We ran DFT-HSE06 on Ru(i) in diamond cubic elemental silicon (charge +1, spin 1/2, about D2d symmetry, nucleus: Si with 4 Si at 2.35 to 2.36 Å, 4.53 Å from the atom with the most spin, mean of 4 alike) and found that its net spin on the atom (in its Voronoi cell) is 0.017 electrons, its net s spin on the atom (in its PAW sphere) is 0.002 electrons and its net p spin on the atom (in its PAW sphere) is 0.007 electrons.